Computed values

At the DFT-r2SCAN level, LiCaSi2 (space group Pnma, #62) shows a computed band gap of 0.0 eV.

According to DFT-HSE06, Zn4O(AsO4)2 (space group P2_1/c, #14) has a computed band gap of 3.8 eV.

At the DFT-HSE06 level, In2Te3 (indium(III) telluride) (space group Cc, #9) shows a computed band gap of 1.3 eV. When In2Te3 (F-43m) is measured, the band gap is 1.0 eV (298 K).

At the DFT-HSE06 level, cubic calcium zirconate (space group Pm-3m, #221) shows a computed band gap of 4.9 eV.

At the DFT-HSE06 level, Li2V2Si5O13 (space group P-1, #2) shows a computed band gap of 3.5 eV.

According to r2SCAN+U, Dy2BiFeO7 (space group Imma, #74) (remark: 4f levels left out) has a computed band gap of 1.1 eV.

At the DFT-HSE06 level, In12V(PF6)11F6 (space group P-3m1, #164) shows a computed band gap of 2.0 eV.

According to r2SCANh, Co8RuGe8Te7 (space group P1) has a computed band gap of 0.8 eV.

At the DFT-r2SCAN level, pyrite-type magnesium ditelluride shows a computed band gap of 1.4 eV.

According to DFT-HSE06, SrCa2CdO4 (space group R-3m, #166) has a computed band gap of 4.0 eV.

At the HSEsol level, BaMg8Hg15Cd8S32 (space group I-4, #82) shows a computed band gap of 1.7 eV.

According to DFT-r2SCAN, Sr3Hg2Tl (space group Cmmm) has a computed band gap of 0.0 eV.

At the DFT-r2SCAN level, Na6MgAl4Si13O36 (space group C2, #5) shows a computed band gap of 6.1 eV.

At the DFT-HSE06 level, Ho2SiI2 (space group R-3m, #166) (remark: 4f levels left out) shows a computed band gap of 0.4 eV.

According to DFT-r2SCAN, LiPtIn (space group P-6m2, #187) has a computed band gap of 0.0 eV.

According to DFT-HSE06, TiGeO4 (space group I41md) has a computed band gap of 3.2 eV.

At the G0W0 with spin-orbit coupling level, MgSnAsP (space group I212121) shows a computed band gap of 1.8 eV.

According to B3LYP, Sn15SiO32 (space group Fmmm, #69) has a computed band gap of 2.9 eV.

At the DFT-HSE06 level, Al(SO4)F (space group P-1, #2) shows a computed band gap of 8.7 eV.

At the DFT-r2SCAN level, BaSn3O4 (space group P-62c) shows a computed band gap of 2.2 eV.

According to DFT-HSE06, GeAsSe (space group Pnna, #52) has a computed band gap of 2.3 eV.

At the r2SCANh level, Mg8Cd15SiS24 (space group P1, #1) shows a computed band gap of 1.6 eV.

According to DFT-HSE06, Ag2CuAsSe4 (space group I-4, #82) has a computed band gap of 0.4 eV.

At the DFT-r2SCAN level, BaPbGeO4 (space group P2_12_12_1, #19) shows a computed band gap of 4.0 eV.